DFT results

| Crystal | Symmetry | Case | Theory | Remark | Result |
|---|---|---|---|---|---|
| pseudomorphic Os overlayer on Au(100) | - | - | r2SCAN+rVV10 | this method missed its lab check on wetting | formation energy per atom of monolayer 1 relative to the unstrained bulk metal (negative = wetting) 2.88 eV; formation energy per atom of monolayer 2 relative to the unstrained bulk metal -0.61 eV; formation energy per atom of monolayer 3 relative to the unstrained bulk metal 1.09 eV; formation energy of the first monolayer per unit area, from the bulk metal and the bare substrate 5.49 J m⁻²; binding energy per atom of the first monolayer relative to free atoms (positive = bound) 5.68 eV; energy per atom to bury the first monolayer beneath the top substrate layer -0.86 eV |
| Hf₀.₅Zr₀.₅O₂ with the monoclinic P21/c structure, Mg acceptors on 6.25% of the cation sublattice, O-site vacancies (3.12%) providing charge compensation | - | -2% biaxial strain relative to the polar phase's (001) plane, lowest-energy orientation for this phase, one Hf₁₅Zr₁₅Mg₂O₆₂ SQS cell | r²SCAN | not checked against measurements | shortest pseudocubic lattice parameter 4.955 Å; intermediate pseudocubic lattice parameter 5.132 Å; largest of the three pseudocubic cell lengths 5.380 Å |
| gas-phase dissociative ionization e⁻ + MgCl(OiPr) → Mg(OiPr)⁺ (rearranged) + Cl + 2 e⁻ | - | - | ωB97M-V//ωB97X-D3(BJ) | not checked against measurements | thermochemical reaction threshold ΔE(0 K) 11.89 eV |
| bixbyite In₂O₃ | Ia3̄, cubic | Ca on the In site, charge -1, on the In site with 6 O at 2.18 Å, atom: O with 3 In at 2.09 to 2.20 Å and 1 Ca at 2.31 Å, 2.3 Å from the defect | r2SCAN ΔSCF | such values missed their lab check | O 1s binding energy shift with respect to the pristine bulk -0.68 eV; O 1s initial-state CLS vs. defect-free bulk -0.80 eV; final-state contribution to the O 1s core-level shift relative to the perfect crystal 0.12 eV |